Formula	Symmetry	Theory	Remark	Result	measured
Cr<sub>2</sub>Si<sub>5</sub>O<sub>12</sub>	P1	r2SCAN+U	-	maximum magnetic moment on an individual atom 2.92 μ_B; spontaneous magnetization 0.00 T; energetic preference for ferromagnetism over the lowest-lying alternative ordering -244.1 meV per magnetic atom	-
Mg<sub>2</sub>InO<sub>4</sub>	P1	DFT (r2SCAN)	the magnetic order is undecided	maximum magnetic moment on an individual atom 0.39 μ_B; spontaneous magnetization 0.05 T; energetic preference for ferromagnetism over the lowest-lying alternative ordering 0.0 meV per magnetic atom	-
Ti<sub>7</sub>Si	Im-3m	DFT (r2SCAN)	the magnetic order is undecided	maximum magnetic moment on an individual atom 1.01 μ_B; spontaneous magnetization 0.64 T; absolute value of the spin polarization at E<sub>F</sub> 6 %; energetic preference for ferromagnetism over the lowest-lying alternative ordering 1 meV per magnetic atom	-
Fe<sub>2</sub>VS<sub>4</sub>	C2	r2SCAN+rVV10	-	maximum magnetic moment on an individual atom 3.34 μ_B; spontaneous magnetization 0.00 T	-
TmCrGe	P-6m2	DFT (r2SCAN)	4f moments left out	maximum magnetic moment on an individual atom 3.46 μ_B; spontaneous magnetization 0.00 T; absolute value of the spin polarization at E<sub>F</sub> 0.00 %; energetic preference for ferromagnetism over the lowest-lying alternative ordering -257 meV per magnetic atom	-
CsRbTl<sub>2</sub>Fe<sub>2</sub>Cr<sub>2</sub>V<sub>2</sub>O<sub>10</sub>(PO<sub>4</sub>)<sub>2</sub>	P2<sub>1</sub>/m	r2SCAN+U	-	maximum magnetic moment on an individual atom 3.95 μ_B; spontaneous magnetization 0.00 T; energetic preference for ferromagnetism over the lowest-lying alternative ordering -35 meV per magnetic atom	-
MnS<sub>2</sub>	P-3m1	r2SCAN+rVV10	-	maximum magnetic moment on an individual atom 2.92 μ_B; spontaneous magnetization 0.00 T; energetic preference for ferromagnetism over the lowest-lying alternative ordering -1 meV per magnetic atom	MnS2 (pyrite, Pa-3): ordered moment 5 μB (for Mn)
Cu<sub>3</sub>ZnO<sub>4</sub>	P2/c	DFT (r2SCAN)	-	maximum magnetic moment on an individual atom 0.57 μ_B; spontaneous magnetization 0.00 T; energetic preference for ferromagnetism over the lowest-lying alternative ordering -46 meV per magnetic atom	-